Computed values

* Lu2PbBr2 in R-3m: r²SCAN+rVV10 formation energy per atom -1.30 eV/atom
* ZrRbCs2Cl6 in R-3m: r²SCAN+rVV10 cell volume per atom 34.5 Å³/atom
* V12P7 in P-6: r2SCAN interband contribution to ε2 at 3 eV 13, interband contribution to ε2 at 5 eV 11
* BiPtSr in Pnma: r²SCAN+rVV10 Bi NQCC (absolute value) 207 MHz, Bi NQR frequency ν_NQR (highest line) 34.3 MHz
* Ir2YSi2 in I4/mmm: r2SCAN reflectance at 450 nm 44 %, reflectance at 550 nm 45 %, reflectance at 633 nm 51 %, reflectance at 650 nm 52 %
* CsBiSe2O8 in R-3: r2SCAN Cs 5p orbital occupancy per atom 6.0, Cs 5p-band center vs. VBM (occupied states) -5.54 eV, Bi 6s orbital occupancy per atom 1.9, Bi 6s-band center vs. VBM (occupied states) -7.75 eV, Bi 6p orbital occupancy per atom 1.1, Bi 6p-band center vs. VBM (occupied states) -4.40 eV
* α-Zn3(PO4)2 in C2/c: r2SCAN conduction-band effective mass 0.46 m₀
* GaRh3Sc4 in P4/mmm: r2SCAN principal component of the electric field gradient at the gallium site -0.53 ×10²¹ V/m², asymmetry parameter η of the Ga EFG tensor 0.00, Ga NQCC (absolute value) 2.17 MHz, Ga NQR frequency ν_NQR (highest line) 1.09 MHz
* Ca5Sb2Te2 in Cmce: r²SCAN+rVV10 average Bader charge of Ca 1.42 e, average Bader charge of Sb -2.01 e, average Bader charge of Te -1.53 e
* AuRuP2O8 in P-1: r2SCAN effective hole mass along a direction tilted 4° from the normal to the a–b plane 0.87 m₀, valence-band hole effective mass at an angle of 9° to the reciprocal axis a* 9.9 m₀, hole effective mass at 10° from the b axis 13 m₀
* PdPbLi4O6 in C2: r2SCAN conduction-band effective mass 1.70 m₀
* TiVP3O12 in R3c: r2SCAN formation energy per atom -2.55 eV/atom